Calculated properties

crystal & case & functional & remark & result \\
\hline
layered hexagonal phase of Zn$_{0.67}$Mg$_{0.33}$O with a calcium cation fraction of 4.17%, constrained to stay flat & stress-free, one quasi-random Zn30Mg16Ca2O48 cell & r²SCAN+rVV10 & - & effective coordination number of zinc 4.6; average length of bonds to Zn 2.040 angstrom; effective coordination number of magnesium 4.8; average length of bonds to Mg 2.034 angstrom; effective coordination number of calcium 5.0; average length of bonds to Ca 2.209 angstrom \\
calcium-doped wurtzite ZnO (25% of cation sites) & (0001) film at +3% biaxial strain, one quasi-random Zn36Ca12O48 cell & r²SCAN+rVV10 & - & effective coordination number of zinc 4.0; average length of bonds to Zn 1.998 angstrom; effective coordination number of calcium 4.4; average length of bonds to Ca 2.257 angstrom; effective coordination number of oxygen 3.8; average length of bonds to O 2.035 angstrom \\
Zn/F co-substituted rutile TiO$_{2}$ (1 Ti-site Zn and 2 O-site F per 16 f.u.) & lowest arrangement found, stress-free, space group C2/m & r²SCAN+rVV10 & not checked against measurements & Zn effective coordination number 5.9; maximum atomic displacement of Zn relative to its ideal position 0.00 angstrom; maximum atomic displacement of O relative to its ideal position 0.06 angstrom; maximum atomic displacement of F relative to its ideal position 0.15 angstrom \\
layered hexagonal phase of ZnS with a magnesium cation fraction of 8.33%, constrained to stay flat & stress-free, one quasi-random Zn44Mg4S48 cell & r²SCAN+rVV10 & - & effective coordination number of zinc 3.4; average length of bonds to Zn 2.306 angstrom; effective coordination number of magnesium 4.5; average length of bonds to Mg 2.487 angstrom; effective coordination number of sulfur 3.4; average length of bonds to S 2.319 angstrom \\